Simulation summary

compound, system, theory, remark, result
one Mo atom on free-standing graphene with a four-atom hole (one C and its three neighbours), -, RPBE on r2SCAN+rVV10 geometries, the same calculation in r2SCAN+rVV10 missed its lab check, "binding energy (at its deepest site, against the free atom, positive if bound) 3.64 eV; energy relative to an adatom on the pristine sheet (at its deepest site) -3.81 eV"
the gas-phase dissociation SeOF → SeO + F, -, ωB97M-V//ωB97X-D3(BJ), not checked against measurements, bond dissociation energy at 0 K 3.42 eV
densified glassy SiO₂, "one CO2 molecule, at one cell's bottleneck, in a ring of 9 Si and 9 O atoms, centred 1.87 Å from the nearest atom of the undisturbed glass, closest contact O to O 2.25 Å", PBE0-D3(BJ) on r2SCAN+rVV10 geometries, not checked against measurements; the glass is a bond-switching model, "barrier to permeation (highest point of the easiest path through the glass, relative to the free gas) 2.68 eV; barrier to diffusion (highest point of the easiest path through the glass, relative to the lowest site) 2.26 eV"
amorphous InGaO_x (In/Ga = 3/1), "Ga atom (bonded to 4 O; 2.95 Å from the defect) at an O vacancy holding one H (charge +1; as H on metal; the missing O was bonded to 2 In and 1 Ga; nearest metals Ga at 1.8 Å, In at 2.6 Å, In at 2.6 Å, Ga at 2.9 Å and In at 3.6 Å)", HSE06 on r2SCAN geometries, "such values missed their lab check; a learned potential made the glass; the sign means little, as η is near 1", quadrupole coupling C_Q of ⁷¹Ga -9.9 MHz
reaction Ti(cyclo[CCHCHCHCHCH])* → Ti* + cyclo[CCHCHCHCHCH]* on Si-terminated C49-TiSi2(021) (axes a < c < b), -, RPBE//rev-vdW-DF2, this method puts whole depositions too far uphill, reaction energy (each species adsorbed separately) 0.76 eV
bare (0001)-oriented α-Al₂O₃ substrate, "ordered monolayer of the thiol C11H24S (R-SH → RS* + H*, R = undecyl, H* on a surface anion)", rev-vdW-DF2, this kind of calculation missed its lab check, "packing density with the lowest energy per molecule (out of 2.56, 3.41 and 5.11) 2.56 molecules/nm²"
aqueous-phase peracetic acid oxidation of the Ge-Si bond in a Ge(OH)₂F-SiH₃ cluster representing SiGe, "3 further explicit waters, etchant at 1 mol/L, multistep oxidation", ωB97M-V/SMD//B3LYP-D4, this method missed its lab check; a lower path may exist; ωB97M-V's barriers for Ge and SiGe are far above those from measured etch rates, "Gibbs energy barrier at 25 °C (largest rise from the reactants or any minimum reached first) 75.4 kJ/mol; log10 of the Eyring rate per bond in s⁻¹ (25 °C, 1 mol/L of etchant) -0.4; log10 of the second-order Eyring rate constant per bond in L mol⁻¹ s⁻¹ (25 °C, dilute limit) -0.4"
amorphous oxide with a metal composition of In:Ga:Zn = 2:1:1, "O atom (bonded to 1 In, 1 Ga and 2 Zn; 2.76 Å from the defect) at an O vacancy (charge 0; the missing O was bonded to 2 In and 1 Ga; nearest metals Ga at 1.6 Å, In at 1.9 Å, In at 2.6 Å, Zn at 2.7 Å and Zn at 2.9 Å)", DFT-r2SCAN, not checked against measurements; a learned potential made the glass; with the core hole its sign may differ, initial-state O 1s binding-energy shift (relative to its element's mean in the defect-free film) 0.83 eV; initial-state O 1s binding-energy shift (relative to the same atom without the defect) 0.27 eV
CaTiO₃ crystallized in a perovskite lattice, "stress-free, space group Pnma, pseudocubic axes a ≤ b ≤ c, single domain at 0 K and fixed strain", DFT (LDA), the same calculation in r2SCAN+rVV10 missed its lab check; functionals disagree over twofold along one direction; the soft mode is very sensitive to the pseudopotentials; r2SCAN+rVV10 overestimates undoped CaTiO3's permittivity, lowest principal static permittivity 155; middle principal static permittivity 187; highest principal static permittivity 239
an isolated pair of neutral Be and Zr atoms, "lowest electronic state found, relative to the separate atoms", scalar-relativistic r2SCAN, not checked against measurements, interaction energy (0.1 Å apart) 10963.0 eV; interaction energy (0.125 Å apart) 7564.2 eV; interaction energy (0.15 Å apart) 5465.0 eV; interaction energy (0.2 Å apart) 3174.0 eV; interaction energy (0.25 Å apart) 2056.2 eV; interaction energy (0.3 Å apart) 1416.7 eV
a-TiO₂ (4.1 OH/nm²), "bis(ethylcyclopentadienyl)ruthenium adsorbed on a full inhibitor layer of ethanol (bound by EtOH + OH* → C2H5O* + H2O; 4.1 per nm²), less one molecule per cell,, 1.46 nm² cell", HSE06-D3(BJ)//r2SCAN+rVV10, not checked against measurements; one patch of a glass that a learned potential made, molecular adsorption energy (negative if bound) -0.94 eV
amorphous oxide with a metal composition of In:Ga:Zn = 1:2:1, "O atom (bonded to 2 In, 1 Ga and 1 Zn; 3.05 Å from the defect) at interstitial H (charge +1; as a hydroxyl; nearest metals Ga at 2.4 Å, Zn at 2.7 Å, In at 2.7 Å, Ga at 2.8 Å and In at 3.0 Å)", LAK on r2SCAN geometries, such values missed their lab check; a learned potential made the glass, quadrupole coupling C_Q of ¹⁷O 2.27 MHz
Ni in place of one Co atom in the top plane of the Co/Si-terminated CoSi2(110) surface, -, BEEF-vdW on rescaled rev-vdW-DF2 geometries, the same calculation in rev-vdW-DF2 missed its lab check on pure metals, "substitution energy (Ni taken from ferromagnetic solid Ni, Co returned to ferromagnetic solid Co) -0.18 eV; segregation energy (from the like site 3.8 Å deep, negative if this site is favored) -0.24 eV"
"hydroxylated HfO₂ (monoclinic) (1̄11), 2.3 terminal + 2.3 bridging OH/nm^2", "reaction O-Hf(MeCp)2(OMe)* + H2O → O-Hf(MeCp)2(OH)* + MeOH (co-reactant's ligand exchange; following O-H* + Hf(MeCp)2Me(OMe) → O-Hf(MeCp)2(OMe)* + CH4; the grafted Hf is bonded to one O of the surface), 1.31 nm² cell", ωB97M-V//r2SCAN+rVV10, not checked against measurements, "adsorption energy before reaction (negative if bound) -1.26 eV; reaction energy (from the separated reactants to the separated products) 0.08 eV; reaction energy (from the separated reactants to the separated products, at the best site found) -0.15 eV; reaction energy (from the separated reactants to the adsorbed products, before desorption) -0.52 eV; desorption energy of the gaseous product 0.61 eV"
polar orthorhombic (Pca21) ZrO2 with Ce on 9.38% of the cation sites, "stress-free, one quasi-random Zr29Ce3O64 cell, uniform polarization reversal through the tetragonal structure", r2SCAN+rVV10, this method missed its lab check; real films switch at far lower fields, intrinsic coercive field from the path's steepest slope (forward) 7.7 MV/cm; intrinsic coercive field from the path's steepest slope (backward) 7.2 MV/cm
[WO₂(OH)₂(H₂O)₂](aq) + C₉H₇NO ⇌ [WO₂(C₉H₆NO)(OH)(H₂O)](aq) + 2 H₂O, "ligand, in any protonation state: 8-hydroxyquinolinate", PBE0-D3(BJ)/SMD//B3LYP-D4 with 12 explicit outer waters, "not checked against measurements, and ωB97M-V/SMD's mean absolute error on binding constants is 1.8 log units", log10 of the equilibrium constant at 25 °C 9.7